Task: estimate the r2SCAN result for Hf2N2Te [Fmm2].
Answer: ρ_calc 9.59 g cm⁻³, signed distance to the hull of all other phases (positive above) 102 meV/atom and crystal binding energy relative to isolated atoms 6.47 eV/atom

Q: What does PBE give for Li2SiSe3 [Cmc21]?
A: The ρ_calc is 3.28 g cm⁻³, the signed distance to the hull of all other phases (positive above) is -16 meV/atom and the crystal binding energy relative to isolated atoms is 3.49 eV/atom.

Q: What does r²SCAN+rVV10 give for RbVF6 [#216]?
A: The ρ_calc is 2.85 g cm⁻³, the signed distance to the hull of all other phases (positive above) is 57 meV/atom and the crystal binding energy relative to isolated atoms is 4.46 eV/atom.

Q: What does r²SCAN+rVV10 give for CoFeTe2 [#164] (nonmagnetic calculation)?
A: The ρ_calc is 9.05 g cm⁻³, the crystal binding energy relative to isolated atoms is 3.54 eV/atom and the N(E_F) is 0.816 per eV per atom.

Task: estimate the r2SCAN result for MnIrGe [#129].
Answer: ρ_calc 11.01 g cm⁻³, signed distance to the hull of all other phases (positive above) 58 meV/atom, crystal binding energy relative to isolated atoms 5.11 eV/atom and N(E_F) 0.33 per eV per atom

Q: What does PBE give for CsFeO2 [#46]?
A: The ρ_calc is 4.89 g cm⁻³, the signed distance to the hull of all other phases (positive above) is 8 meV/atom and the crystal binding energy relative to isolated atoms is 4.46 eV/atom.

Task: estimate the r²SCAN+U result for MnFeF6 [P4/mmm].
Answer: ρ_calc 3.27 g cm⁻³, signed distance to the hull of all other phases (positive above) 47 meV/atom and N(E_F) 0.11 per eV per atom

Task: estimate the r2SCAN result for K2Mn3FeSb4 [#67].
Answer: ρ_calc 4.75 g cm⁻³, crystal binding energy relative to isolated atoms 2.96 eV/atom and N(E_F) 0.35 per eV per atom